{"formula": "Hf2TiWC4", "sg": "C2/m", "xc": "SevenNet-0 (machine-learned potential)", "bulk modulus B [GPa]": 257}
{"formula": "PtBr2", "sg": "Pa-3", "case": "on the lattice of PdBr2", "xc": "LDA", "bulk modulus B [GPa]": 108}
{"formula": "Ca6Si2NF", "sg": "Fm-3m", "xc": "PET-MAD-S 1.6 (machine-learned potential)", "bulk modulus B [GPa]": 51}
{"formula": "Cs2AgAuSe2", "sg": "P-6m2", "xc": "LDA+SOC", "bulk modulus B [GPa]": 40}
{"formula": "Ba2Ag2S2Se", "sg": "C2/m", "xc": "PBEsol", "bulk modulus B [GPa]": 45}
{"formula": "LaHI2", "sg": "R3m", "xc": "r²SCAN+D3(BJ)", "bulk modulus B [GPa]": 22}
{"formula": "BeCu2SiTeSe3", "sg": "P1", "xc": "PET-MAD-S 1.6 (machine-learned potential)", "bulk modulus B [GPa]": 65}
{"formula": "NiCu4Ag2In2", "sg": "C2/m", "xc": "PBEsol", "bulk modulus B [GPa]": 130}